With r²SCAN, we obtain for Ca2IrZnC (space group P4/mmm, tetragonal) (at p = 10 GPa) a (V − V0)/V0 of -10.66 %.
With r²SCAN, we obtain for Ba2BiVN4 (space group P4mm) (at 4 GPa) a (V − V0)/V0 of -4.135 %.
With r²SCAN, we obtain for W3N (space group P6_322, hexagonal) (at p = 6 GPa) a (V − V0)/V0 of -1.633 %.
With r²SCAN+D3(BJ), we obtain for C8H28F6N2O4V2 (space group P-1, triclinic) (at p = 1 GPa) a (V − V0)/V0 of -4.705 %.
Calculations on Mo3Si4C7 (space group R3m) (at 5 GPa) with r²SCAN yield a (V − V0)/V0 of -2.101 %.
With r²SCAN, we obtain for Ta2Co3NiSi6 (space group R3m, rhombohedral) (at p = 9 GPa) a (V − V0)/V0 of -4.254 %.
Calculations on oxammite (C2H10N2O5) (at p = 2 GPa) with r²SCAN+D3(BJ) yield a (V − V0)/V0 of -6.283 %.
Calculations on bcc SF6 (space group Im-3m, cubic) (at p = 6 GPa) with HSE06+D3 (remark: doubtful: two programs disagree under rev-vdW-DF2) yield a (V − V0)/V0 of -18.66 %.
With HSE06+D3, we obtain for MoH3F3 (space group R3m, rhombohedral) (at p = 12 GPa) a (V − V0)/V0 of -9.489 %.
With HSE06+D3, we obtain for O (space group P4_2/mnm, tetragonal) (at p = 6 GPa) a (V − V0)/V0 of -33.67 %.
Calculations on Pt2Si3 (space group P63/mmc) (at 4 GPa) with r²SCAN yield a (V − V0)/V0 of -2.092 %.
With HSE06, we obtain for Hg2Zn3Se4Te (space group R3m, rhombohedral) (at p = 6 GPa) a (V − V0)/V0 of -8.703 %.
With r²SCAN, we obtain for MgLa2 (space group I4/mmm, tetragonal) (at p = 6 GPa) a (V − V0)/V0 of -15.51 %.
Calculations on Ba2Cu2BiAs (space group P-6m2, hexagonal) (at p = 1 GPa) with r²SCAN yield a (V − V0)/V0 of -1.956 %.
Calculations on rhombohedral AgBiSe2 (space group R-3m) (at 3 GPa) with HSE06 yield a (V − V0)/V0 of -4.543 %.
With r²SCAN, we obtain for Sc3InAlN5 (space group R3m, rhombohedral) (at p = 4 GPa) a (V − V0)/V0 of -1.766 %.
With r²SCAN+D3(BJ), we obtain for TaS2 (space group R-3m, rhombohedral) (at p = 1.5 GPa) a (V − V0)/V0 of -3.125 %.
With HSE06+D3, we obtain for C3H7NO2 (space group P-1) (at 1 GPa) a (V − V0)/V0 of -8.102 %.
With rev-vdW-DF2, we obtain for Mo3VS8 (space group P-6m2) (at 1.5 GPa) a (V − V0)/V0 of -2.998 %.
With r²SCAN, we obtain for Zr4SnC2Sb (space group P-6m2) (at 3 GPa) a (V − V0)/V0 of -2.061 %.
With PBEsol, we obtain for IrCo8 (space group I4/mmm, tetragonal) (at p = 4 GPa) a (V − V0)/V0 of -1.465 %.
With r²SCAN, we obtain for AuVS2 (space group R-3m, rhombohedral) (at p = 5 GPa) a (V − V0)/V0 of -4.775 %.
Calculations on LiNbO3-type TiMnO3 (at p = 7.5 GPa) with r²SCAN yield a (V − V0)/V0 of -3.772 %.
With r²SCAN+D3(BJ), we obtain for WNb2S6 (space group P-6m2, hexagonal) (at p = 1.5 GPa) a (V − V0)/V0 of -3.101 %.
With HSE06, we obtain for GeSe2 (space group I-42d, tetragonal) (at p = 4 GPa) a (V − V0)/V0 of -15.43 %.
Calculations on C4H12F4O2Se2Sn2 (space group P-1, triclinic) (at p = 4 GPa) with r²SCAN+D3(BJ) yield a (V − V0)/V0 of -16.56 %.
Calculations on GeSb4Se7 (space group P-3m1, trigonal) (at p = 2 GPa) with r²SCAN+rVV10 yield a (V − V0)/V0 of -4.420 %.
With r²SCAN, we obtain for CoNi3SiGe (space group P3m1, trigonal) (at p = 6 GPa) a (V − V0)/V0 of -2.574 %.
With HSE06, we obtain for LaInS2 (space group R-3m, rhombohedral) (at p = 1 GPa) a (V − V0)/V0 of -2.296 %.
Calculations on C28H22O2S4 (space group P2_1/c, monoclinic) (at p = 0.5 GPa) with r²SCAN+D3(BJ) yield a (V − V0)/V0 of -3.919 %.
With r²SCAN, we obtain for Cu7S5SeTe (space group R3m, rhombohedral) (at p = 6 GPa) a (V − V0)/V0 of -6.219 %.
With r²SCAN+rVV10, we obtain for CS2 (space group P4_2/mnm, tetragonal) (at p = 0.5 GPa) a (V − V0)/V0 of -6.247 %.